{"formula": "europium thiosilicate", "sg": "P2_1/m, monoclinic", "xc": "GGA-PBEsol", "highest spin magnetic moment among all atomic sites [μ_B]": 6.850}
{"formula": "CrSnO4 (100)", "sg": "I-4m2, tetragonal", "case": "3.8-Å-thick slab", "xc": "HISS", "highest spin magnetic moment among all atomic sites [μ_B]": 1.743}
{"formula": "Hf3Si", "case": "(111) surface slab, ≈7 Å thick, Hf → Ti substitution at the outermost Hf sites", "xc": "HSE06", "highest spin magnetic moment among all atomic sites [μ_B]": 1.372}
{"formula": "HfZrVS6", "sg": "Cm", "xc": "HSEsol", "highest spin magnetic moment among all atomic sites [μ_B]": 1.079}